{"formula": "hexagonal Nb2AuAl3", "sg": "P63/mmc, hexagonal", "xc": "DFT (r2SCAN)", "Nb 4d partial density of states at the Fermi level per eV per Nb atom": 0.59, "Au 5d partial density of states at the Fermi level per eV per Au atom": 0.078, "Al 3p partial density of states at the Fermi level per eV per Al atom": 0.096}
{"formula": "orthorhombic Sc4Bi3Se", "sg": "Cmmm, orthorhombic", "xc": "r2SCAN+rVV10", "Sc 3d partial density of states at the Fermi level per eV per Sc atom": 0.56, "Bi 6s partial density of states at the Fermi level per eV per Bi atom": 0.002, "Bi 6p partial density of states at the Fermi level per eV per Bi atom": 0.076, "Se 4p partial density of states at the Fermi level per eV per Se atom": 0.041}
{"formula": "tetragonal La3Mg2In", "sg": "P4/mmm, tetragonal", "xc": "DFT (r2SCAN)", "La 5d partial density of states at the Fermi level per eV per La atom": 1.55, "La 4f partial density of states at the Fermi level per eV per La atom": 0.15, "In 5s partial density of states at the Fermi level per eV per In atom": 0.036, "In 5p partial density of states at the Fermi level per eV per In atom": 0.68}
{"formula": "hexagonal Ca2IrGa3", "sg": "P63/mmc, hexagonal", "xc": "DFT (r2SCAN)", "Ca 3d partial density of states at the Fermi level per eV per Ca atom": 0.26, "Ir 5d partial density of states at the Fermi level per eV per Ir atom": 0.44, "Ga 4s partial density of states at the Fermi level per eV per Ga atom": 0.029, "Ga 4p partial density of states at the Fermi level per eV per Ga atom": 0.38}